Computed values

Task: estimate the r2SCAN meta-GGA result for BaLaIn4 [F-43m].
Answer: E_f -0.57 eV/atom

Q: What does r2SCAN+U give for AgMn3O8 [C2/m]?
A: The E_f is -1.18 eV/atom.

Task: estimate the r2SCAN meta-GGA result for Al3Cu2Sr2 [C2/m].
Answer: E_f -0.26 eV/atom

Q: What does r2SCAN meta-GGA give for Cu2Pd6Si [P42/mnm]?
A: The E_f is -0.33 eV/atom.